Computed values

Ti-Pt-Zn compound TiPtZn in P4mm, #99 | HISS | N(E) within ~0.2 eV of E_F 0.545 states/eV per atom
cadmium aluminum boride Cd₃AlB₈ in P6/mmm, #191 | PET-OMAD-S (machine-learned potential) | lowest ω_opt(Γ) (< 0 if imaginary) -113.9 cm-1
BaCaBiBr in R-3m | AM05+SOC | theoretical band gap 1.5 eV
Cd₆SSe₂Te₃ in C2, #5 | rev-vdW-DF2 | atomic volume 26 Å³ per atom